First-principles data

HfWNbC3 (No. 156) | PET-OMAD-S (machine-learned potential) | G_VRH 159.6 GPa | Hill-averaged Young's modulus 403.8 GPa | c11 485.9 GPa | c12 168.1 GPa | c13 205.7 GPa | c33 447.9 GPa
InAl2N3 (No. 119) | DFT-PBEsol | G_VRH 87.69 GPa | Hill-averaged Young's modulus 225.9 GPa | c11 329.8 GPa | c12 61.16 GPa | c13 146.1 GPa
antifluorite Na2Se (Fm-3m) | PET-OMAD-S (machine-learned potential) | G_VRH 13.86 GPa | Hill-averaged Young's modulus 34.69 GPa | c11 42.26 GPa | c12 13.82 GPa | c44 13.62 GPa | νH 0.252
CuIr (No. 164) | SevenNet-0 (machine-learned potential) | G_VRH 59.24 GPa | Hill-averaged Young's modulus 163.3 GPa | c11 388.0 GPa | c12 256.6 GPa | c13 145.4 GPa | c33 249.7 GPa